r²SCAN+rVV10 predicts that hexagonal MoS2 (#187) has an average Bader volume per Mo atom of 12.4 Å^3 and an average Bader volume per S atom of 23.5 Å^3.
r2SCAN predicts that hexagonal Rh6Sn3B2Bi2 (#189) has a computed electronic band gap of 0.00 eV.
r2SCAN gives triclinic Ce2Te4O11Cl2 (#2) a K/G of 1.53, a speed of longitudinal sound waves of 3.16 km/s, a v_t of 1.87 km/s, a mean sound velocity v_m of 2.07 km/s, a characteristic Debye temperature Θ of 231 K and a minimum lattice contribution to the thermal conductivity of 0.54 W/m·K.
r2SCAN gives Mn2S3 (C2/m) a ρλ along the worst axis of 54.4 ×10⁻¹⁶ Ω m² and a current spin polarisation P of 100 %.
r2SCAN predicts that orthorhombic LaSnSi (#63) has an absorption cross section per unit volume of a small sphere in water from 400 to 700 nm of 16 μm²/μm³ and an absorption cross section per unit volume of a small sphere in water from 700 to 1350 nm of 4.4 μm²/μm³.
r²SCAN+rVV10 gives monoclinic Cd3(C4O4)2(OH)2 (#12) a bandgap pressure coefficient α_P of 42.1 meV/GPa, a computed volume deformation potential of the band gap a_V of -1.96 eV, a computed change in the smallest direct energy gap per unit volumetric strain of -2.27 eV and a hydrostatic bulk modulus of 46.5 GPa.
HSE06 gives monoclinic PbFeBr5 (#15) a computed electronic band gap of 1.70 eV.
r2SCAN predicts that full-Heusler MgPd2Sb has a L* of 74, a CIE a* of -7, a CIELAB yellow-blue coordinate b* of -2 and a CIELAB chroma C* of 7.
HSE06 predicts that monoclinic Sn2Se3 (#9) has a computed smallest valence-to-conduction band separation at the same k-point of 1.55 eV, a computed energy gap including spin-orbit interaction of 1.23 eV and a computed min. direct gap (incl. SOC) of 1.53 eV.
r²SCAN+rVV10 shifted to the HSE06 gap gives tetragonal LaCeO2Br2 (#99) a RI at 589 nm (polarization ⊥ c) of 1.99 and a refractive index n_c at 589 nm of 1.95.
r2SCAN gives tetragonal MoMnGa (#107) a Mo 4d electron count per atom (filled states) of 5.5, a barycentre of the filled part of the Mo 4d band referenced to the Fermi energy of -2.41 eV, a Mn 3d electron count per atom (filled states) of 5.7, a barycentre of the filled part of the Mn 3d band referenced to the Fermi energy of -2.78 eV, a Ga 4s electron count per atom (filled states) of 1.1 and a barycentre of the filled part of the Ga 4s band referenced to the Fermi energy of -7.48 eV.
r2SCAN predicts that cubic LiTaIr2 (#225) has an atomic volume of 14.3 Å^3/atom.